Calculated properties

We ran r2SCAN-D4//ωB97X-D3(BJ) on the gas-phase ion-pair formation e⁻ + GeMe2Cl2 → GeMe2Cl⁺ + Cl⁻ + e⁻ (remark: not checked against measurements) and found that its thermochemical threshold at 0 K is 7.64 eV. We ran B2GP-PLYP-D3(BJ)//ωB97X-D3(BJ) on gas-phase negative ion formation via e⁻ + IrOBr → IrBr⁻ + O (remark: not checked against measurements; a ground state's spin is unsure) and found that its thermochemical threshold at 0 K is 3.54 eV. We ran ωB97M-V//ωB97X-D3(BJ) on the gas-phase dissociative ionization e⁻ + CH2(SiH3)2 → CH2SiH3⁺ (rearranged) + SiH3 + 2 e⁻ (parent molecule: 1,3-disilapropane) (remark: not checked against measurements) and found that its thermochemical threshold at 0 K is 10.63 eV. When the gas-phase dissociative ionization e⁻ + CoCl2(PMe3) → CoCl(PMe3)⁺ + Cl + 2 e⁻ is calculated with r2SCAN-D4//ωB97X-D3(BJ) (remark: not checked against measurements), the thermochemical threshold at 0 K is 10.71 eV.